DFT results

1. FeSbSe (P21/c), free carriers (electrons): r2SCAN + SOC (remark: The undoped crystal's own electrons and holes change the coefficient by 10 μV/K or more up to 10¹⁹ per cm³ at 600 K and up to 10²⁰ at 900 K, and the second set's often at heavier doping and lower temperature too. Those values hang on the gap, and on giving electrons and holes the same relaxation time. r2SCAN usually makes a gap too narrow) highest power factor over relaxation time (300 K) 19 ×10¹⁰ W/(m K² s), highest power factor over relaxation time (600 K) 40 ×10¹⁰ W/(m K² s), highest power factor over relaxation time (900 K) 52 ×10¹⁰ W/(m K² s)